Simulation summary

PET-OMat-S (machine-learned potential) run on δ-Ni2Al3, Si_Ni defect, 1 out of 18 finished: energy of substitution = 1.6 eV
HSE run on orthorhombic PdSe2 in Pbca, Re substituting for Pd, 1 in 8 (remark: doubtful: it includes the strain energy of another functional's geometry) finished: energy of substitution = 0.2 eV
SevenNet-l3i5 (machine-learned potential) run on YSc2In3N6 in Pmmm, O substituting for N (next to 2 In and 4 Sc), 1 in 12 finished: energy of substitution = -2.8 eV
r2SCAN+D3(BJ)-ATM run on Al3Ti8 in C2/m, Ga_Al defect (next to 12 Ti), 1 out of 9 finished: energy of substitution = -0.3 eV
GGA-PBEsol run on hexagonal InNi3, Ag_In defect, 1 out of 6 finished: energy of substitution = 1.5 eV
vdW-DF2 run on GaPd9Zr2 in P4/mmm, Hf_Zr defect, 1 out of 4 finished: energy of substitution = -0.1 eV
HSE run on IrNb in P4/mmm, Be_Ir defect, 1 out of 16 (remark: doubtful: it includes the strain energy of another functional's geometry) finished: energy of substitution = 1.3 eV
r2SCAN+rVV10+SOC run on InSc2Mg in Cmcm, Pb_In defect, 1 out of 12 (remark: doubtful: it includes the strain energy of another functional's geometry) finished: energy of substitution = 0.1 eV
GGA-PBEsol run on In3Pd4 in R-3, Zn_In defect, 1 out of 12 finished: energy of substitution = 0.1 eV
rVV10 run on Ga2InTeSe2 in P3m1, P_Te defect (site 2 of 2), 1 out of 8 (remark: doubtful) finished: energy of substitution = 0.7 eV
HSE06+D3(BJ) run on Mo2WTaSe8 in Imm2, Nb_Mo defect, 1 out of 4 (remark: doubtful: it includes the strain energy of another functional's geometry) finished: energy of substitution = -0.7 eV
GGA-PBEsol run on Sc5Pb3 in P63/mcm, Sb substituting for Pb, 1 in 12 finished: energy of substitution = -1.0 eV
r2SCAN+rVV10 run on Mo4S2SeTe5 in P3m1, As substituting for S (site 2 of 2), 1 in 6 finished: energy of substitution = 1.4 eV
vdW-DF3-opt2 run on ordered PbS0.5Te0.5 in P1, P_S defect (site 2 of 3), 1 out of 6 (remark: doubtful: it includes the strain energy of another functional's geometry) finished: energy of substitution = 1.9 eV
rVV10 run on 1T-SiTe2 in P-3m1, Cu_Si defect, 1 out of 9 finished: energy of substitution = -0.1 eV
MS1 run on BiScBa2O6 in Fm-3m, Hf_Bi defect, 1 out of 4 (remark: doubtful: it includes the strain energy of another functional's geometry) finished: energy of substitution = -6.8 eV
LDA run on ordered Ge0.125Si0.875 in I-42m, Al_Si defect (site 2 of 3), 1 out of 28 (remark: doubtful: it includes the strain energy of another functional's geometry) finished: energy of substitution = 0.9 eV
r²SCAN run on chalcopyrite CdSiAs2, Te_Cd defect, 1 out of 8 finished: energy of substitution = 2.3 eV
AM05 run on Ag3Au8Sr in Cm, Zn_Ag defect (next to 3 Ag, 12 Au and 1 Sr), 1 out of 9 (remark: doubtful: it includes the strain energy of another functional's geometry) finished: energy of substitution = 0.4 eV
r²SCAN run on AlMn3V2 in P4/mmm, Ni_Mn defect (next to 6 Mn and 8 V), 1 out of 12 (remark: doubtful: it includes the strain energy of another functional's geometry) finished: energy of substitution = 0.5 eV
HSE run on Nb5Si3 in Fmmm, Au_Si defect (site 2 of 3), 1 out of 12 (remark: doubtful) finished: energy of substitution = 2.5 eV
GGA-PBEsol run on Sc5As2Se2 in Cmce, Lu_Sc defect (next to 4 As and 2 Se), 1 out of 20 finished: energy of substitution = 0.5 eV
rMS-RPBEl run on AlTa5Si2 in Fmmm, Sn_Al defect, 1 out of 4 (remark: doubtful: it includes the strain energy of another functional's geometry) finished: energy of substitution = 0.6 eV
rMS-RPBEl run on MgCd2ZnO4 in Cm, Al substituting for Mg (site 1 of 2), 1 in 4 (remark: doubtful: it includes the strain energy of another functional's geometry) finished: energy of substitution = -1.0 eV